DFT results

| formula | symmetry | system | theory | remark | result |
|---|---|---|---|---|---|
| trigonal Ni2Be2P | P-3m1 | - | r2SCAN | - | magnetization M 0.00 μB per atom |
| Ag3InGa2Se6 | I-4 | - | AMSET without the carriers' screening of phonons (r2SCAN's bands fitted to HSE06's, with spin-orbit coupling) | - | Fröhlich scattering fraction for electrons in the impurity-free crystal at 600 K 92 %; thermoelectric power factor (PF) anisotropy ratio, best/worst axis, with electron doping optimised for the best axis (AMSET, T = 600 K) 1.0; (S²σ)_max along the best-performing axis (n-type, T = 600 K, AMSET) 5.4 μW/(cm K²); electrical conductivity at an electron concentration of 10¹⁹ cm⁻³ and 600 K (AMSET) 262 S/cm; μn from AMSET at 600 K and 10¹⁹ electrons/cm³ 163 cm2/V·s |
| monoclinic Ba6IrO2 | C2/c | - | Meep, on r2SCAN+rVV10 | - | WGP ER (λ = 193 nm) 6.2 dB; wire-grid polarizer transmittance at 193 nm 24 % |
| trigonal Si16C17 | P31m | - | r2SCAN | - | volumetric mass density 3.23 g/cm³; formation energy with respect to competing phases 49 meV/atom; E_coh per atom 6.43 eV atom⁻¹ |
| rhombohedral Ba3BiN | R-3m | temperature: 600, bands: hse06, carriers: holes, doping: 19 | derived from AMSET without the carriers' screening of phonons (r2SCAN's bands fitted to HSE06's, with spin-orbit coupling), and from the phonons' Boltzmann equation (r2SCAN+rVV10) | - | figure of merit zT at 600 K and optimal hole doping, with κl scaled from its 300 K value 0.5 |
| rhombohedral TlCu3In6GeTeSe12 | R3 | - | r2SCAN+rVV10 | - | calculated bandgap energy 0.62 eV |
| Bi2Ta3S6 | P63/mcm | - | r2SCAN | - | volumetric mass density 7.67 g/cm³; formation energy with respect to competing phases -38 meV/atom; E_coh per atom 5.22 eV atom⁻¹; D(EF) 0.30 per eV per atom |
| monoclinic Ac2ScAlO6 | C2/m | - | r2SCAN | - | ΔHf -3.71 eV atom⁻¹ |
| CaCrP2O7 | P-1 | - | r2SCAN+U | - | K0 67 GPa |
| tetragonal TlBi | P4/mmm | - | r2SCAN+rVV10, from the Fermi surface | - | average plasma frequency ωp 6.70 eV |
| monoclinic Ti3SnO8 | C2/m | - | B3LYP | - | magnetization M 0.00 μB per atom |
| ScAlSi | Cmcm | spin-orbit: if heavy | phonons alone in r2SCAN, at 300 K | - | resistivity due to electron-phonon scattering at 300 K 16.47 μΩ cm; conduction-electron mean free path at 300 K calculated with r2SCAN plus any correction for spin-orbit interaction 12.7 nm |
| SrCa(O2)2 | C2 | (111) surface | r2SCAN | - | specific surface energy 0.68 J/m2 |
| tetragonal Ba6Pb10Zr5O16S10 | I4/mmm | - | r2SCAN | - | volumetric mass density 6.87 g/cm³; formation energy with respect to competing phases 15 meV/atom; E_coh per atom 5.37 eV atom⁻¹ |
| NaBO2 | R-3c | temperature: 300 | Boltzmann equation in PET-MAD, on a structure that the potential relaxed and DFT didn't | - | wave-like tunneling fraction of κL at 300 K from the Boltzmann transport equation with a machine learning potential 40.00 %; 4ph share of the total scattering rate of heat-carrying phonons at 300 K (phonon BTE with an ML potential) 19.0 %; cutoff MFP giving half of the total lattice thermal conductivity at 300 K by the BTE with a machine-learned force field 3.3 nm; phonon thermal conductivity along a at 300 K from the BTE with MLIP force constants 1.22 W/(m K); lattice thermal conductivity along the b axis at 300 K from the Boltzmann transport equation with a machine-learning potential 1.22 W/(m K); c-axis κ_lat at 300 K from Boltzmann transport with a machine-learned force field 1.00 W/(m K) |
| monoclinic Cu3NiO4 | C2/m | temperature: 300 | HSE06 | without scattering by spins, k-mesh untested | phonon thermal conductivity in the direction of highest conductivity at 300 K from HSE06 Boltzmann transport calculations 83.41 W/(m K); HSE06-BTE average κ_lat at 300 K with no isotope scattering 67.70 W/(m K); κph(300 K) along a from HSE06 Boltzmann transport calculations 64.14 W/(m K); κph,b (300 K, HSE06 BTE) 83.41 W/(m K); HSE06 κph(300 K) along the crystallographic c axis from the Peierls–Boltzmann equation 47.92 W/(m K) |